{"compound": "elementary step H2* + Cl* → HCl* + H* on IrAl(110) with mixed Al/Ir termination", "method": "r2SCAN+rVV10//rev-vdW-DF2", "remark": "not checked against measurements", "ΔrE for separately adsorbed species [eV]": 0.14}